La5Ga2 (space group C2/c), (100) surface, 8.0 Å film | DFT (r2SCAN) | surface energy γ: 0.83 J/m2
Ni3Sn-type Ni₃In, Pd_Ni, 1/18 substitution | vdW-DF-C09 | electronic DOS in a window of about ±0.4 eV centered on the Fermi energy: 1.202 states/eV per atom | spin polarization ratio near the Fermi energy: -17.43 % | maximum local spin moment: 0.183 Bohr magnetons
cubic Laves phase NbCr₂, Al_Nb, 1/8 substitution | HISS | electronic DOS in a window of about ±0.4 eV centered on the Fermi energy: 0.455 states/eV per atom
Cs₂CaCdI₆ (space group P-3m1, #164), (10-10)-oriented surface, 14.3 Å thin film | DFT (r2SCAN) | ionisation energy: 5.76 eV
La3CoAl3Sn2 (space group P-62m) | MACE-MPA-0 (machine-learned potential) | arithmetic mean of the Voigt and Reuss shear moduli: 33.07 GPa | VRH Young's modulus: 83.64 GPa | elastic tensor component C11: 81.85 GPa | elastic tensor component C12: 46.85 GPa | elastic tensor component C13: 38.17 GPa | elastic tensor component C33: 128.9 GPa
ordered In₀.₇₅Al₀.₂₅Sb₀.₅As₀.₅ (space group Amm2, #38) | DFT (r2SCAN) | mean bond length at the As site for 4-fold coordination: 2.640 Å
HfTaSnSe₆ (space group Cm, #8), isolated sheet, 1 monolayer | rVV10 | formation energy from the elements: -0.64 eV per atom
Ti₄RuAlN₂ (space group P-6m2, #187) | PET-OMAD-S (machine-learned potential) | arithmetic mean of the Voigt and Reuss shear moduli: 69.87 GPa | VRH Young's modulus: 185.8 GPa | elastic tensor component C11: 326.2 GPa | elastic tensor component C12: 108.2 GPa | elastic tensor component C13: 108.9 GPa | elastic tensor component C33: 332.3 GPa
Sc₄Ru₂GaSn (space group R-3m, #166), V_Sn⁰, 32-atom supercell | DFT (r2SCAN) | largest atomic shift in the host crystal: 0.214 Å
Mn8FeNi3As4 (space group P-43m) | PET-OMat-S (machine-learned potential) | arithmetic mean of the Voigt and Reuss shear moduli: 26.64 GPa | VRH Young's modulus: 75.43 GPa | highest zone-center phonon frequency of the computed cell: 272.4 cm-1 | formation energy referenced to the F-43m phases of Mn₂FeAs and Mn₂NiAs: -1.675 meV/atom | Poisson's ratio from the Hill-averaged bulk and shear moduli: 0.416
Mg3V2O8 (space group R-3m) | hybrid DFT (HSE06) | median photon energy of the optical transitions: 9.041 eV
ScGaO₃ (space group C2/c, #15), (001)-oriented surface, 5.3 Å thin film | HISS (remark: doubtful: it includes the strain energy of another functional's geometry) | surface energy γ: 1.45 J/m2
RuNi₂Cu₂Al₅, (110) thin film, thickness t ≈ 8 Å (ordered-cell indices), Pt substitution at the outermost Al sites | DFT (r2SCAN) | E_vac − EF: 4.98 eV
Cu₄Zn₈Sn (space group C2/m, #12), Cd_Zn (14-fold site), 1/16 substitution | r²SCAN+SOC | electronic DOS in a window of about ±0.4 eV centered on the Fermi energy: 0.284 states/eV per atom
PoHgSe2 (space group C2/m), sheet, 4 layers | HSEsol | calculated min. direct gap: 1.143 eV
TaTe2Br2 (space group C2/m) | DFT (r2SCAN) | electronic DOS in a window of about ±0.2 eV centered on the Fermi energy: 0.364 states/eV per atom